First-principles data

## amorphous In-Ga-Zn-O (In:Ga:Zn = 1:3:6), Zn atom (bonded to 4 O; 2.62 Å from the defect) at interstitial H (charge -1; as a hydroxyl; nearest metals Zn at 2.6 Å, Zn at 2.6 Å, Zn at 2.6 Å, Ga at 2.7 Å and Zn at 2.7 Å)
HSE06 on r²SCAN geometries results
remark: such values missed their lab check; a learned potential made the glass; metals trap two of the electrons, and in HSE06 such forms are almost never as stable as charge +1; includes a lasting rearrangement of the glass
quadrupole coupling C_Q of ⁶⁷Zn: -24.8 MHz

## glassy phosphosilicate network of composition Si32P4O74 with 0.125 P atoms per Si, reaction P-O + CH3OH → P-OCH3 + H-O of one molecule with one P-O bond, pre-reactive complex at a 1.56 Å bond chosen as representative, in a 124° P–O–Si bridge, with 4 O on the attacked P and 1 P + 1 Si on the leaving O
r²SCAN+rVV10 results
remark: the glass is a bond-switching model
Bader charge of the attacked P: 3.78 e
Bader charge of the leaving O: -1.59 e
Bader charge of the molecule's O: -1.18 e
Bader charge of the transferred H: 0.63 e